Calculated properties

Task: estimate the r2SCAN result for H at the coincidence interface of Cu(111) with Ta-terminated rock-salt TaN(111) (one solute atom per 0.72 nm², matched at 13:9 surface cells, rotated by 13.9°, TaN strained by -2.3% and -2.3%) (remark: this method missed its lab check; an idealized interface, with no sites tried inside the TaN; the partner has distorted; the conductor would break within itself first).
Answer: solute-induced change in the work of separation per solute atom in the Rice-Wang model, solute on the Cu side after fracture (negative = embrittling) -0.15 eV and change in work of separation per unit area (solute on the Cu fracture surface) -0.03 J m-2

Q: What does PBEsol give for Cr on Ga's site in wurtzite GaN [P63mc] (charge +1, 2 unpaired electrons) (remark: from a small supercell, whose images affect the defect strongly)?
A: The Cr–N distance to the 4 nearest N neighbors is 1.87 Å and the harmonic chromium–nitrogen stretch constant for the 4 closest nitrogen atoms is 10.2 eV/Å².

Q: What does RPBE give for off-center N on Si's site in HfSi2 [Cmcm] (the 4c Si site whose nearest neighbor is Si at 2.39 Å) (remark: not checked against measurements)?
A: The ΔEf relative to the most stable N site (Hf-rich limit set by E_f = 0 for a native defect) is 0.00 eV, the ΔEf relative to the most stable N site (Si-rich limit set by E_f = 0 for a native defect) is 1.07 eV and the ΔEf relative to the most stable N site (midpoint chemical potentials) is 0.04 eV.

Q: What does LAK + Landauer transport give for Mg at the Σ5 (210)[001] symmetric tilt grain boundary of Rh (fcc) (sitting substitutionally on Rh positions, solute excess counted as 3.1 solute atoms per nm²) (remark: the same calculation in r2SCAN missed its lab check on pure metals' clean boundaries; may not be converged)?
A: The excess specific resistance relative to the clean boundary is 0.158 fΩ m², the ASR (area-specific resistance) is 0.460 fΩ m², the mean electron reflection probability is 52.2 % and the areal Landauer conductance is 1.134 ×10¹⁵ S/m².

Q: What does ωB97M-V/C-PCM//B3LYP-D4 give for aqueous In-N scission with HF as the etching species (In(OH)F(H2O)-NHIn(OH)2(H2O) cluster for InN) (3 additional explicit waters, etchant concentration 1 mol/L, via initial coordination of the entering group to the metal) (remark: this method missed its lab check; the metal has fewer neighbors than in many solids, so may react far more easily than its film; the metal may hold too few waters; ωB97M-V's barriers on metals are below measured ones; forms with a further bridge, which can be much lower, were left out)?
A: The ΔG‡(25 °C, largest rise from reactants or any earlier minimum) is 55.9 kJ/mol and the log10 of the Eyring rate constant per bond (s⁻¹) at 25 °C and 1 M etchant is 3.0.

Task: estimate the LAK on r2SCAN geometries result for an In atom (bonded to 5 O; 3.66 Å from the defect) at interstitial H (charge +1; as a hydroxyl; nearest metals Zn at 2.3 Å, Zn at 2.5 Å, In at 2.7 Å, Ga at 2.9 Å and Ga at 3.0 Å) in amorphous In-Ga-Zn-O (In:Ga:Zn = 2:2:1) (remark: such values missed their lab check, which had only other elements; a learned potential made the glass; includes a lasting rearrangement of the glass).
Answer: ¹¹⁵In quadrupolar coupling constant C_Q 329 MHz

Task: estimate the r2SCAN+rVV10 result for wurtzite AlN doped with 41.7% Sc on the cation sites ((0001) film, εxx = εyy = -2%, single SQS cell (Al28Sc20N48)) (remark: this method missed its lab check).
Answer: optical dielectric constant normal to the c-axis 5.12 and out-of-plane optical dielectric constant (parallel to c) 5.34

Q: What does LAK ΔSCF on r2SCAN geometries give for an N atom (bonded to 5 Ti at 2.06 to 2.15 Å; 3.1 Å from the defect's centre; in the electrode's outer plane) at F on O's site (1.9 Å into the amorphous HfO2 from the electrode's outer plane) in a stack of TiN(001)/amorphous HfO2/TiN(001) with an excess of 5.2 O atoms nm⁻² (remark: atoms' shifts narrowly missed their lab check; one small model of the interface; the stack has a lower, rebuilt form)?
A: The defect-induced shift in the N 1s binding energy of the same atom is 0.12 eV.

Q: What does HSE06 (partly with r2SCAN force constants) + T-matrix and Boltzmann transport give for yttrium on the silicon site (Y_Si) in 3C-silicon carbide [F-43m, no. 216] (charge state -1, free-carrier scattering neglected, defect concentration 1 × 10²⁰ cm⁻³) (remark: the same calculation in r2SCAN missed its lab check on dopants that give free carriers; the defect's scattering is probably a little low; may not be converged in the phonon mesh; from a small supercell, whose images affect the defect strongly)?
A: The lattice thermal conductivity (LTC) at T = 200 K is 263 W m⁻¹ K⁻¹, the lattice thermal conductivity (LTC) at T = 400 K is 167 W m⁻¹ K⁻¹ and the lattice thermal conductivity (LTC) at T = 600 K is 123 W m⁻¹ K⁻¹.

Q: What does optB88-vdW//rev-vdW-DF2 give for the reaction Al(acac)(CH3)2* → Al(CH3)2* + acac* on Al-terminated RuAl(100) (acac: acetylacetonate) (remark: the same calculation in rev-vdW-DF2 missed its lab check; DFT didn't follow the whole path)?
A: The energy barrier for the surface reaction from the adsorbed initial state is 2.15 eV and the transition-state energy referenced to the vapour-phase reactant is -0.68 eV.

Task: estimate the HSE06 on r2SCAN geometries result for a Ga atom (bonded to 4 O; 2.31 Å from the defect) at an O vacancy (charge +2; the missing O was bonded to 1 Ga and 3 Zn; nearest metals Zn at 1.8 Å, Zn at 2.3 Å, Zn at 2.3 Å, Ga at 2.3 Å and Ga at 3.2 Å) in amorphous In-Ga-Zn-O (In:Ga:Zn = 1:1:4) (remark: such values missed their lab check; a learned potential made the glass; includes a lasting rearrangement of the glass).
Answer: ⁷¹Ga QCC (C_Q) 27.7 MHz

Task: estimate the r2SCAN result for a Zn atom (bonded to 4 O and 1 H; to 5 O without the defect; 1.93 Å from the defect) at an O vacancy holding one H (charge +1; as H on metal; the missing O was bonded to 2 In and 1 Zn; nearest metals In at 1.9 Å, Zn at 2.3 Å, In at 2.6 Å, Ga at 2.9 Å and Ga at 3.3 Å) in amorphous In-Ga-Zn oxide (In:Ga:Zn = 3:2:1) (remark: such values missed their lab check; a learned potential made the glass; includes a lasting rearrangement of the glass).
Answer: electric quadrupole interaction constant C_Q(⁶⁷Zn) 23.5 MHz and asymmetry parameter of the nuclear quadrupole interaction 0.70